Simulation summary

Ni substituting for Co at the Σ11 (113)[1-10] symmetric tilt grain boundary in fluorite CoSi2 (GB solute coverage = 2.13 atoms nm⁻²) was studied in LAK + Landauer transport (remark: the same calculation in r2SCAN missed its lab check on pure metals' clean boundaries; the solute hardly binds there; the solute's site lies off the boundary plane; may not be converged), where its solute-induced increase in specific grain boundary resistance equals 0.24 fΩ m², its ASR (area-specific resistance) equals 2.30 fΩ m², its average reflection probability R equals 64.7 % and its area-normalised Landauer conductance, G/A equals 0.2811 ×10¹⁵ S/m².
S at the Σ17 (410)[001] symmetric tilt grain boundary in fcc Cu (taking the place of copper atoms, 3.79 solute atoms per square nanometre) was studied in r2SCAN + Landauer transport (remark: this method missed its lab check on pure metals' clean boundaries; may not be converged), where its solute-induced increase in specific grain boundary resistance equals 0.515 fΩ m², its ASR (area-specific resistance) equals 0.644 fΩ m², its average reflection probability R equals 42.3 % and its area-normalised Landauer conductance, G/A equals 0.6560 ×10¹⁵ S/m².